Within r²SCAN+rVV10 with HSE06 band edges, P4/nmm PbClF(001) on Pm-3m SrZrO3(100) is found to have a valence-band offset (PbClF minus SrZrO3) of -0.880 eV and a conduction-band offset (PbClF minus SrZrO3) of -1.44 eV. Within r²SCAN+rVV10 with HSE06 band edges, a film of PtSb(10-11) (P6_3/mmc) on Y2SiO5(10-1) (C2/c) (remark: this method failed a lab check: a barrier's change between two metals on one substrate) is found to have a Schottky barrier Φn of 3.12 eV and a Schottky barrier Φp of 3.44 eV.